Computed values

According to r2SCAN, the 193Ir Mössbauer resonance in Pt$_3$IrNb$_{12}$ (Pmmm) has a QS(Ir) of 0.06 mm/s, a V$_{zz}$ at the Ir nucleus of 0.39 ×10²¹ V/m² and an EFG asymmetry parameter η at the Ir site of 0.44. According to r2SCAN, the 197Au Mössbauer spectrum of Ti3Mn2Au (P4/mmm) has a QS(Au) of -1.71 mm/s, a V$_{zz}$ at the Au nucleus of -16.2 ×10²¹ V/m² and an EFG asymmetry parameter η at the Au site of 0.00. At the r2SCAN level, the 197Au Mössbauer resonance in AuSr$_3$Si$_2$ (Pnma) shows a QS(Au) of 5.09 mm/s, a V$_{zz}$ at the Au nucleus of 48.0 ×10²¹ V/m² and an EFG asymmetry parameter η at the Au site of 0.04. At the r2SCAN level, the 193Ir Mössbauer resonance in Ir$_2$Mg$_9$Sr (I4$_1$/amd) shows a QS(Ir) of -1.10 mm/s, a V$_{zz}$ at the Ir nucleus of -6.57 ×10²¹ V/m² and an EFG asymmetry parameter η at the Ir site of 0.72. According to r2SCAN, the 193Ir Mössbauer resonance in IrRh$_2$La$_4$ (Fdd2) has a QS(Ir) of -3.36 mm/s, a V$_{zz}$ at the Ir nucleus of -21.5 ×10²¹ V/m² and an EFG asymmetry parameter η at the Ir site of 0.30. At the r2SCAN level, the 193Ir Mössbauer resonance in PdIr$_2$Ta (P4/mmm) shows a QS(Ir) of 1.46 mm/s, a V$_{zz}$ at the Ir nucleus of 9.46 ×10²¹ V/m² and an EFG asymmetry parameter η at the Ir site of 0.05. At the r2SCAN level, the 197Au Mössbauer resonance in SnAuPdRh (Pmmm) shows a QS(Au) of -1.86 mm/s, a V$_{zz}$ at the Au nucleus of -17.2 ×10²¹ V/m² and an EFG asymmetry parameter η at the Au site of 0.34. At the r2SCAN level, the 193Ir Mössbauer resonance in Zn$_2$Ir$_4$HfMg (P4/mmm) shows a QS(Ir) of -0.25 mm/s, a V$_{zz}$ at the Ir nucleus of -1.57 ×10²¹ V/m² and an EFG asymmetry parameter η at the Ir site of 0.27. According to r2SCAN, the 193Ir Mössbauer resonance in IrFeRbO$_6$ (C2) has a QS(Ir) of -3.83 mm/s, a V$_{zz}$ at the Ir nucleus of -22.0 ×10²¹ V/m² and an EFG asymmetry parameter η at the Ir site of 0.90. At the r2SCAN+rVV10 level, the 197Au Mössbauer spectrum of SrLaAuTe2S (Cmcm) shows a QS(Au) of -0.84 mm/s, a V$_{zz}$ at the Au nucleus of -7.80 ×10²¹ V/m² and an EFG asymmetry parameter η at the Au site of 0.34. According to r2SCAN, the 193Ir Mössbauer resonance in IrNiSc$_2$ (P4/mmm) has a QS(Ir) of 1.07 mm/s, a V$_{zz}$ at the Ir nucleus of 6.92 ×10²¹ V/m² and an EFG asymmetry parameter η at the Ir site of 0.00. According to r2SCAN, the 193Ir Mössbauer spectrum of K2Cu2IrO6 (R-3m) has a QS(Ir) of -2.93 mm/s, a V$_{zz}$ at the Ir nucleus of -19.0 ×10²¹ V/m² and an EFG asymmetry parameter η at the Ir site of 0.00. At the r2SCAN level, the 197Au Mössbauer resonance in AuY$_4$O$_7$ (C2/m) shows a QS(Au) of 5.39 mm/s, a V$_{zz}$ at the Au nucleus of 50.8 ×10²¹ V/m² and an EFG asymmetry parameter η at the Au site of 0.09. According to r2SCAN, the 197Au Mössbauer resonance in Au$_4$Pd$_2$Pu (I4/mmm) has a QS(Au) of 2.49 mm/s, a V$_{zz}$ at the Au nucleus of 21.0 ×10²¹ V/m² and an EFG asymmetry parameter η at the Au site of 0.86. At the r2SCAN level, the 197Au Mössbauer resonance in Au$_2$GeTe (R$\bar{3}$m) shows a QS(Au) of 0.29 mm/s, a V$_{zz}$ at the Au nucleus of 2.72 ×10²¹ V/m² and an EFG asymmetry parameter η at the Au site of 0.00. At the r2SCAN level, the 193Ir Mössbauer resonance in Sn$_7$Ir$_3$Ca (R$\bar{3}$c) shows a QS(Ir) of -1.40 mm/s, a V$_{zz}$ at the Ir nucleus of -8.34 ×10²¹ V/m² and an EFG asymmetry parameter η at the Ir site of 0.74.